{"formula": "(010)-oriented TiTaSiGe surface", "sg": "No. 8", "case": "3.6 Å slab", "xc": "PET-OMat-S (machine-learned potential)", "surface energy γ [J/m2]": 1.64}
{"formula": "TiSe2", "case": "Hf substituting for Ti in a sheet, 1 in 12", "xc": "RPBE", "remark": "doubtful: it includes the strain energy of another functional's geometry", "ΔE_sub [eV]": -0.61}